[PBE0-D3(BJ)] gas-phase reaction CH2CO → CH2 + CO (remark: not checked against measurements): ΔH_rxn at 298 K = 358.0 kJ/mol, reaction entropy at 298 K and 1 bar = 151 J/(mol K)
[r²SCAN-D4//PBE0-D3(BJ)] the gas-phase reaction AlMe2Cl + H2O → AlMeCl(OH) + CH4 (remark: not checked against measurements): heat of reaction at 298 K (ΔH, negative if exothermic) = -142.3 kJ/mol
[PW6B95-D3(BJ)//ωB97X-D3(BJ)] exchange reaction Si(OCH₃)₄(g) + AlH₃(g) → SiH(OCH₃)₃(g) + AlH₂(CH₃O)(g) (remark: not checked against measurements): heat of reaction ΔH at 298 K = -18.2 kJ/mol
[r²SCAN-D4//PBE0-D3(BJ)] gas-phase reaction WOCl4 + SiH4 → W(O)HCl3 + SiH3Cl (remark: not checked against measurements): heat of reaction at 298 K (ΔH, negative if exothermic) = 0.0 kJ/mol
[PBE0-D3(BJ)//ωB97X-D3(BJ)] homogeneous gas reaction WF₆ + SiCl₂ → W(SiCl₂F)F₅ (bond insertion) (remark: the same calculation in ωB97M-V missed its lab check on transition metals' reaction enthalpies): heat of reaction ΔH at 298 K = -121.1 kJ/mol
[ωB97M(2)//PBE0-D3(BJ)] gas-phase reaction Sn(tBu)(NMe2)3 + HF → Sn(tBu)F(NMe2)2 + HNMe2 (remark: not checked against measurements): heat of reaction at 298 K (ΔH, negative if exothermic) = -73.7 kJ/mol
[RPBE//PBE0-D3(BJ)] gas-phase reaction CH3CH2CCH → CH3CHCCH + H (remark: not checked against measurements): ΔH_rxn at 298 K = 330.2 kJ/mol
[r²SCAN-D4//ωB97X-D3(BJ)] gas-phase addition of HI to MoO₂F₂ to form MoO(OH)F₂I (remark: not checked against measurements): heat of reaction ΔH at 298 K = -32.4 kJ/mol
[CCSD(T)//ωB97X-D3(BJ)] the gas-phase ligand exchange MoOF4 + SiH(CH3)3 → MoH(O)F3 + SiF(CH3)3 (remark: not checked against measurements): heat of reaction ΔH at 298 K = -46.9 kJ/mol
[ωB97M(2)//PBE0-D3(BJ)] gas-phase reaction Si2H6 + HF → SiH2(SiH3)F + H2: heat of reaction at 298 K (ΔH, negative if exothermic) = -102.2 kJ/mol
[ωB97M-V//PBE0-D3(BJ)] gas-phase reaction VEt4 + H2O → VEt3(OH) + C2H6 (remark: not checked against measurements): heat of reaction at 298 K (ΔH, negative if exothermic) = -157.1 kJ/mol, ΔG_rxn at 298 K and 1 bar = -159 kJ/mol, ΔG_rxn at 500 K and 1 bar = -161 kJ/mol, ΔG_rxn at 700 K and 1 bar = -164 kJ/mol
[CCSD(T)//PBE0-D3(BJ)] gas-phase reaction La(OiPr)3 → La(OH)(OiPr)2 + propene (remark: not checked against measurements): heat of reaction at 298 K (ΔH, negative if exothermic) = 63.1 kJ/mol